Computed values

Sr3Zn2As2S2 in C2/c | HSE06 hybrid DFT | theoretical band gap: 2.4 eV
Ca7MgCd2O10 in Cm | r2SCAN meta-GGA | volume: 13 Å³/atom